DFT results

[DD-RSH-CAM] ScAl7N8 [Cm], Zn on Al's site, an ordered alloy, on the 2a site with 4 N neighbours at a mean 1.91 Å (remark: this charge state isn't settled): nearest-neighbor Zn-N distance (charge state +1) = 2.01 Å, Zn off-site displacement, q = +1 = 0.16 Å